{"compound": "Al substituting for Si at the coincidence interface of Si-terminated NiSi2(111) with N-terminated TiN(111)", "system": "one solute atom per 0.88 nm², matched at 7:12 surface cells, rotated by 10.9°, TiN strained by -2.8% and -2.8%", "method": "r²SCAN", "remark": "not checked against measurements; an idealized interface, with no sites tried inside the TiN; may not be fully relaxed; the conductor would break within itself first; the fracture surfaces are metastable", "E_seg^surf for solute left on TiN after separation (reference: substitutional site in bulk NiSi2, negative if bound) [eV]": 0.01}